Calculated properties

Compound & Space group & Method & Result \\
\hline
rhombohedral BiFeIn$_{2}$O$_{6}$ & R3 & r²SCAN+U shifted to the HSE06 gap & long-wavelength refractive index 2.29; clamped-ion dielectric permittivity ε(∞) 5.24; RI at 589 nm 2.43; birefringence Δn at long wavelengths 0.059; birefringence at a wavelength of 589 nm 0.051; Abbe's number 9.6 \\
SrYSi4N7 & P63mc & r²SCAN shifted to the HSE06 gap & long-wavelength refractive index 2.11; clamped-ion dielectric permittivity ε(∞) 4.45; RI at 589 nm 2.16; birefringence Δn at long wavelengths 0.009; birefringence at a wavelength of 589 nm 0.012; Abbe's number 35 \\
RbLuS2 & R-3m & r²SCAN+rVV10 shifted to the HSE06 gap & long-wavelength refractive index 2.17; clamped-ion dielectric permittivity ε(∞) 4.69; RI at 589 nm 2.26; birefringence Δn at long wavelengths 0.076; birefringence at a wavelength of 589 nm 0.095; Abbe's number 18 \\
NaPb2InCl6 & R3 & r²SCAN+rVV10 shifted to the HSE06 gap & long-wavelength refractive index 2.02; clamped-ion dielectric permittivity ε(∞) 4.08; RI at 589 nm 2.10; birefringence Δn at long wavelengths 0.005; birefringence at a wavelength of 589 nm 0.014; Abbe's number 16 \\
orthorhombic GeS$_{2}$Tl & Pnma & r²SCAN+rVV10 shifted to the HSE06 gap & long-wavelength refractive index 2.71; clamped-ion dielectric permittivity ε(∞) 7.35; RI at 589 nm 3.01; birefringence Δn at long wavelengths 0.132; birefringence at a wavelength of 589 nm 0.252; photon energy hν at the 1 per micron onset of direct absorption 2.38 eV \\
monoclinic AsBePSi & Cc & r²SCAN shifted to the HSE06 gap & long-wavelength refractive index 2.99; clamped-ion dielectric permittivity ε(∞) 8.93; RI at 589 nm 3.24; birefringence Δn at long wavelengths 0.035; birefringence at a wavelength of 589 nm 0.053; photon energy hν at the 1 per micron onset of direct absorption 2.98 eV \\
cubic Cl$_{6}$LaLiRb$_{2}$ & Fm$\bar{3}$m & r²SCAN+rVV10 shifted to the HSE06 gap & long-wavelength refractive index 1.67; clamped-ion dielectric permittivity ε(∞) 2.78; RI at 589 nm 1.69; Abbe's number 44; photon energy hν at the 1 per micron onset of direct absorption 6.49 eV; calculated optical absorption onset relative to E$_{g}$ 0.11 eV \\
triclinic K$_{2}$O$_{8}$PdS$_{2}$ & P$\bar{1}$ & r²SCAN shifted to the HSE06 gap & long-wavelength refractive index 1.62; clamped-ion dielectric permittivity ε(∞) 2.61; RI at 589 nm 1.65; birefringence Δn at long wavelengths 0.153; birefringence at a wavelength of 589 nm 0.186; Abbe's number 28 \\